Simulation summary

- Cu3AsS3Se (Ama2, no. 40): GGA-PBEsol formation energy from the elements -0.21 eV/atom
- Co2PdFe9 (P4/mmm, no. 123): AM05 (remark: doubtful: it includes the strain energy of another functional's geometry) formation energy from the elements 0.03 eV/atom
- V4FeIr5 (P4/mmm, no. 123): rMS-RPBEl (remark: doubtful: it includes the strain energy of another functional's geometry) formation energy from the elements -0.46 eV/atom
- BeHg3STe3 (R3m): SevenNet-0 (machine-learned potential) formation energy from the elements -0.17 eV/atom
- Mn6FeGaC2 (Fm-3m, no. 225): GGA-PBEsol formation energy from the elements -0.03 eV/atom
- RbCdCl2Br (P4/mmm, no. 123): BLYP formation energy from the elements -1.55 eV/atom
- Au3Ni5 (I-4m2, no. 119): MACE-MPA-0 (machine-learned potential) formation energy from the elements 0.12 eV/atom
- Co2AgCu3 (P4/mmm, no. 123): PET-OMat-S (machine-learned potential) formation energy from the elements 0.20 eV/atom
- MgAuAg (I4mm, no. 107): OFR2 (remark: doubtful: it includes the strain energy of another functional's geometry) formation energy from the elements -0.32 eV/atom
- In5GaP2As4 (P4mm, no. 99): r²SCAN formation energy from the elements -0.09 eV/atom
- Sc4Ag2CuAl (R-3m, no. 166): r²SCAN formation energy from the elements -0.33 eV/atom
- W8SiC3 (R-3m): r²SCAN+rVV10 formation energy from the elements 0.35 eV/atom